Computed values

2H-tungsten disulfide, ruthenium substituting for tungsten, in the growth limit that most favours this defect by r2SCAN+rVV10 with HSE06 band edges => E<sub>form</sub> at the VBM (q = +2) 1.95 eV, E<sub>form</sub> at the VBM (q = +1) 1.89 eV, E<sub>form</sub> at the VBM (q = 0) 2.37 eV, E<sub>form</sub> at the VBM (q = -1) 3.73 eV, E<sub>form</sub> at the VBM (q = -2) 5.42 eV
α-quartz germanium dioxide in P3<sub>1</sub>21, nitrogen-aluminum pair (N<sub>O</sub>–Al<sub>Ge</sub>) by hybrid DFT (HSE06) (remark: shallow levels aren't counted) => min. stable charge state -2 e